When an O atom (bonded to 2 In and 1 Zn; 3.94 Å from the defect) at an O vacancy holding one H (charge +1; as H on metal; the missing O was bonded to 2 In and 1 Ga; nearest metals Ga at 1.7 Å, In at 2.0 Å, In at 2.4 Å, Ga at 3.3 Å and Zn at 3.8 Å) in low-density amorphous InGaZnO4 (4.75 g/cm³) is calculated with HSE06 on r2SCAN geometries (remark: such values missed their lab check; a learned potential made the glass), the ¹⁷O NMR quadrupolar coupling parameter C_Q is 4.45 MHz.